According to r2SCAN+D3(BJ), substitutional antimony on the selenium site (site 3 of 4) in tantalum(IV) selenide in P-6m2 (1 in every 24 substituted) has a density of states within about 0.4 eV of the Fermi level of 0.658 states/eV per atom.

At the OFR2 level, a neutral Cu vacancy (site 2 of 3) in Sr2Cu4SnGe3 in P-4m2 (30-atom cell) shows a density of states within about 0.4 eV of the Fermi level of 0.444 states/eV per atom.

According to WC, TiNbMoAl2 in P-1 has a density of states within about 0.4 eV of the Fermi level of 0.741 states/eV per atom.

At the r²SCAN level, CoNi3Ge4 in Pm shows a density of states within about 0.4 eV of the Fermi level of 0.329 states/eV per atom.

At the HSE level, substitutional mercury on the zinc site in CaZnIn5 in P4/mmm (1 in every 4 substituted) shows a density of states within about 0.4 eV of the Fermi level of 0.367 states/eV per atom.

At the HSE level, substitutional aluminum on the titanium site in titanium disilicide in P3212 (1 in every 9 substituted) (remark: doubtful: the average over energy may be far from the value at the Fermi level itself, and can even change the other way) shows a density of states within about 0.4 eV of the Fermi level of 0.297 states/eV per atom.

According to r²SCAN, CrRh8 in I4/mmm has a density of states within about 0.4 eV of the Fermi level of 1.028 states/eV per atom.

According to optB88-vdW, substitutional tungsten on the titanium site in ordered TiIn0.5Ga0.5 in P4/mmm (1 in every 16 substituted) has a density of states within about 0.4 eV of the Fermi level of 0.696 states/eV per atom.

At the r²SCAN level, a neutral copper vacancy defect in CuAu2Te4 in C2/m (28 atoms per supercell) shows a density of states within about 0.4 eV of the Fermi level of 0.487 states/eV per atom.

According to BEEF-vdW, a neutral zinc antisite on the copper site (site 2 of 2) in Cu6ZnAl in P-6m2 (24 atoms per supercell) has a density of states within about 0.4 eV of the Fermi level of 0.295 states/eV per atom.

According to HISS, Ga substituting for Al (13-fold site) in Ti6Pt7Al16 in Fm-3m (1 in 16) has a density of states within about 0.4 eV of the Fermi level of 0.214 states/eV per atom.

At the r²SCAN level, substitutional antimony on the tin site (7-fold site) in Co3Sn7 in Im-3m (1 in every 28 substituted) shows a density of states within about 0.4 eV of the Fermi level of 0.448 states/eV per atom.

At the r2SCAN+rVV10 level, Ca substituting for Ba in Ba3MnN3 in P63/m (1 in 12) (remark: doubtful: the cells may be in different spin or electronic states, so their differences needn't come from the stated change) shows a density of states within about 0.4 eV of the Fermi level of 0.356 states/eV per atom, a spin polarisation near the Fermi level of 62.42 %, a net spin moment of the cell of 4.148 μB and a largest spin moment on one atom of 1.182 μB.

According to r2SCAN+D3(BJ), ordered BaIn3.5Al0.5 in P-4m2 has a density of states within about 0.4 eV of the Fermi level of 0.260 states/eV per atom.

According to r2SCAN+D3(BJ)-ATM, a neutral native barium interstitial in Ba8RhPt3 in R-3m (24 atoms per supercell) has a density of states within about 0.4 eV of the Fermi level of 0.719 states/eV per atom.

At the GGA-PBEsol level, substitutional bismuth on the rhenium site in a sheet of ZrReSe4 (1 in every 6 substituted) shows a density of states within about 0.4 eV of the Fermi level of 0.397 states/eV per atom.